Calculated properties

According to HSE06, Cu₃ScS₃ [R3̄, rhombohedral] has a calculated least direct gap of 2.21 eV. When Cu3ScS3 (trigonal, P-3) is measured, the band gap is 1.86 eV (thermal gap from conductivity). At the PBEsol level, Ca₃MoO₆ [R3̄, rhombohedral] shows a mean surface energy of the equilibrium shape of 0.91 J/m², a share of the equilibrium shape on its main form of face of 41 %, a flatness of the equilibrium shape of 1.01, an elongation of the equilibrium shape of 1, a sphericity of the equilibrium shape of 0.94 and a formation energy of a 5 nm particle of -2.694 eV per atom. According to r²SCAN+rVV10, BeGa₂Se₄ [I4̄2m, tetragonal] has a calculated least direct gap of 1.83 eV. According to r2SCAN, Ca₂ErTaO₆ [P2₁/c, monoclinic] has a static dielectric constant of 29.6. When Ca(Er0.5Ta0.5)O3 (alloy, perovskite, P21/c) is measured, the static permittivity is 26 (ceramic, microwave frequency). At the PBEsol with ACBN0's U's level, Li₂CuI₃ [Cmc2₁, orthorhombic] shows a mean U of the most electronegative anion's p shell by ACBN0 of 3.5 eV. At the r2SCAN level, PrCoSi [P4/nmm, tetragonal] shows a formation energy of -0.63 eV/atom. According to r2SCAN, HfNiH3 [Pnma] has a magnetic moment of 0.00 μB/atom. According to r²SCAN+rVV10, Ba₅In₂Ga₂Sn₄Br₂ [R3̄m, rhombohedral] has a volume of 33.7 Å³/atom. At the HSE06+D3 level, AgCd₂InS₄ [P2/m, monoclinic] shows a magnetic moment of 0.00 μB/atom. At the r2SCAN level, RbSc3Ti2N6 [P-3m1] shows a density of 4.66 g/cm³, an energy above competing phases of 15 meV/atom and a cohesive energy of 6.00 eV/atom. At the PBEsol level, stannite-type Cu₂HgSiTe₄ shows a calculated band gap of 0.00 eV. At the r2SCAN level, the (011) facet of CoRuP₂ [P2₁/m, monoclinic] (spin-unpolarized) shows a surface energy of 1.31 J/m2. At the HSE06 level, Ag₃Mg₂TaO₆ [C2/m, monoclinic] shows a calculated band gap of 2.93 eV. According to the study of a defect (r²SCAN, against HSE06's band edges), Auᵢ in Ac₂AlTiO₅N [I4mm, tetragonal] has a defect's formation energy in mid-gap, under the growth that favours it of 8.12 eV and a mid-gap cost of interstitial Au from its element of 8.00 eV. At the RPBE level, the (100) surface of Mg5Co2Ti7N14 [C2/m] (slab: large) shows an adsorption energy of H by RPBE of -0.94 eV, an adsorption energy of OH by RPBE of -0.16 eV and an adsorption energy of H less that of OH by RPBE of -0.78 eV. According to RPA on RPBE's orbitals, for r²SCAN's lowest face, LiRhAl₂ [Fm3̄m, cubic] has a surface energy by the RPA of 1.46 J/m². According to r2SCAN, Lu3Ga2Al3O12 [Ia-3d] has a density of 7.13 g/cm³, an energy above competing phases of 14 meV/atom and a cohesive energy of 6.39 eV/atom. At the HSE06 level, Lu₇SnW₁₁SbO₄₈ [P1, triclinic] shows a calculated band gap of 5.36 eV. At the r2SCAN level, LuNi₄Si [Cmmm, orthorhombic] shows a bulk modulus of 178 GPa. At the HSEsol level, HgMo₂Te₄ [P3̄m1, trigonal] shows a calculated band gap of 1.23 eV. According to HSE06, CaSe [R-3m] has a calculated band gap of 3.12 eV. Experiment gives CaSe (NaCl structure, Fm-3m) a band gap of 3.85 eV (2 K, indirect, X-Gamma). At the r²SCAN+U level, FeGa(AsO₄)₂ [C2/m, monoclinic] shows a formation energy of -1.63 eV/atom. At the r2SCAN level, MgSi₂B₁₂ [Pnma, orthorhombic] shows a density of 2.48 g/cm³, an energy above competing phases of -29 meV/atom and a cohesive energy of 5.82 eV/atom. According to r2SCAN, ordered CuGa₀.₅Al₀.₅Te₂ [Pmn2₁, orthorhombic] has a volume of 27.4 Å³/atom. At the r2SCAN level, Cu₄Be [P2₁/m, monoclinic] shows a density of 8.09 g/cm³, an energy above competing phases of 34 meV/atom and a states at Fermi level of 0.29 per eV per atom. According to derived from HSE06, and from the study of doping limits (r²SCAN, against HSE06's band edges), Li₂Mg₃SnP₄ [P4̄2m, tetragonal] has a span between the two doping limits of 0.24 eV. According to r²SCAN+rVV10, ordered In₀.₅Ga₀.₂₅Al₀.₂₅P [I4̄, tetragonal] has a shear modulus of 43 GPa and a Young's modulus of 109 GPa. At the r²SCAN+rVV10 level, the (213̄0) facet of In₂Bi [P6₃/mmc, hexagonal] (remark: perhaps lowered by a distortion) shows a surface energy of 0.48 J/m2. According to r2SCAN, ZrTaIr₂SnSb [P4̄m2, tetragonal] has a magnetic moment of 0.00 μB/atom. At the r2SCAN level, Sr₄NiPd₃B₄N₄ [P4̄2m, tetragonal] shows a density of 5.97 g/cm³, an energy above competing phases of 30 meV/atom, a cohesive energy of 5.20 eV/atom and a states at Fermi level of 0.06 per eV per atom. According to the study of a defect (r²SCAN, against HSE06's band edges, with one trapped carrier's self-interaction removed), Hᵢ in ScTaSi₂O₈ [I4̄m2, tetragonal] has a defect's formation energy in mid-gap, under the growth that favours it of 0.75 eV. According to r2SCAN, the (001) surface of Be3(PO4)2 [C2/c] has an ionization potential of 8.41 eV.